r2SCAN+rVV10 gives K2BaSrAs2 (space group Pmc21, No. 26) a crystallographic density D_x of 3.60 g/cm^3, an energy above the lowest-energy combination of other phases of 13 meV atom⁻¹ and a cohesive energy (E_coh) of 3.02 eV/atom.

r2SCAN gives ZrCo6Ga6 (space group Immm, No. 71) a crystallographic density D_x of 8.26 g/cm^3, an energy above the lowest-energy combination of other phases of -10 meV atom⁻¹, a cohesive energy (E_coh) of 4.22 eV/atom and an electronic DOS g(E_F) of 0.25 per eV per atom.

r2SCAN gives Na3Fe4S6 (space group Cm, No. 8) a crystallographic density D_x of 2.90 g/cm^3, a cohesive energy (E_coh) of 3.86 eV/atom and an electronic DOS g(E_F) of 0.633 per eV per atom.

r2SCAN predicts that ScMnCo2C (space group P4/mmm) has a crystallographic density D_x of 6.06 g/cm^3, a cohesive energy (E_coh) of 5.03 eV/atom and an electronic DOS g(E_F) of 0.55 per eV per atom.

r2SCAN+U predicts that KMnVO4 (space group I-4) has a crystallographic density D_x of 2.65 g/cm^3.

r2SCAN+U predicts that orthoferrite TbFeO3 has a crystallographic density D_x of 7.69 g/cm^3 and an energy above the lowest-energy combination of other phases of -21 meV atom⁻¹. When it is measured, the density is 7.657 g/cm³ (single crystal, X-ray density, X-ray diffraction).

r2SCAN+rVV10 predicts that Si2NF5 (space group P21, No. 4) has a crystallographic density D_x of 2.55 g/cm^3, an energy above the lowest-energy combination of other phases of 2 meV atom⁻¹ and a cohesive energy (E_coh) of 5.31 eV/atom.

r2SCAN predicts that Ca6HgPoO2 (space group Fm-3m, No. 225) has a crystallographic density D_x of 4.99 g/cm^3, a cohesive energy (E_coh) of 3.75 eV/atom and an electronic DOS g(E_F) of 0.054 per eV per atom.

r2SCAN+rVV10 predicts that CuGeSeI (space group P3m1, No. 156) has a crystallographic density D_x of 5.33 g/cm^3, an energy above the lowest-energy combination of other phases of 99 meV atom⁻¹ and a cohesive energy (E_coh) of 3.25 eV/atom.

r2SCAN+U predicts that Sr9FeO10 (space group R-3m, No. 166) has a crystallographic density D_x of 5.11 g/cm^3 and an energy above the lowest-energy combination of other phases of 56 meV atom⁻¹.

r2SCAN predicts that Zr2Al4C5 (space group R-3m) has a crystallographic density D_x of 4.40 g/cm^3, an energy above the lowest-energy combination of other phases of 28 meV atom⁻¹, a cohesive energy (E_coh) of 6.31 eV/atom and an electronic DOS g(E_F) of 0.17 per eV per atom.

r2SCAN+rVV10 predicts that BaCa2 (space group P-3m1, No. 164) has a crystallographic density D_x of 2.48 g/cm^3, an energy above the lowest-energy combination of other phases of 48 meV atom⁻¹, a cohesive energy (E_coh) of 2.17 eV/atom and an electronic DOS g(E_F) of 1.18 per eV per atom.

r2SCAN+rVV10 predicts that Ba2MgZn3Bi4 (space group C222, No. 21) has a crystallographic density D_x of 7.48 g/cm^3, a cohesive energy (E_coh) of 2.68 eV/atom and an electronic DOS g(E_F) of 0.042 per eV per atom.

r2SCAN+rVV10 gives AgCuF4 (space group P21/c) a crystallographic density D_x of 5.80 g/cm^3, an energy above the lowest-energy combination of other phases of -1 meV atom⁻¹, a cohesive energy (E_coh) of 3.42 eV/atom and an electronic DOS g(E_F) of 0.23 per eV per atom.

r2SCAN+rVV10 gives CsNiTe3 (space group P63/mmc, No. 194) a crystallographic density D_x of 5.61 g/cm^3, a cohesive energy (E_coh) of 3.09 eV/atom and an electronic DOS g(E_F) of 0.213 per eV per atom.

r2SCAN gives BeCO3 (space group P3121) a crystallographic density D_x of 2.64 g/cm^3, an energy above the lowest-energy combination of other phases of 32 meV atom⁻¹ and a cohesive energy (E_coh) of 6.01 eV/atom.